Within TASK, an S vacancy near the interface of a-HfO2 on ML WS2 (1.5 Å into monolayer WS2 from interface 2, site bonded to 3 W) (remark: one site in one model; shallow levels aren't counted) is found to have a most stable charge state for EF at the valence band maximum of monolayer WS2 of 0.00 e and a stable charge state with the Fermi level at the conduction band minimum of monolayer WS2 of -1 e.